Computed values

the transition state for diffusion of F into the Si-terminated IrSi(011) surface, axes b < a < c, the most weakly bound atom of an adsorbed layer of 5.1 F atoms/nm² (4 per cell), with the others left on the surface, between its most stable site on the surface and that up to 2.15 Å deep
functional: rev-vdW-DF2
magnitude of the largest host-atom displacement from all F in the simulation cell: 1.71 angstrom
total host strain energy E_strain from all F atoms in the cell: 2.88 eV

the transition state for diffusion of H into the Mo(100) surface, the most weakly bound atom of an adsorbed layer of 10.1 H atoms/nm² (8 per cell), with the others left on the surface, between its most stable site on the surface and that up to 2.15 Å deep
functional: rev-vdW-DF2
remark: the saddle leads to a state with another adatom moved
magnitude of the largest host-atom displacement from all H in the simulation cell: 0.61 angstrom
total host strain energy E_strain from all H atoms in the cell: 0.93 eV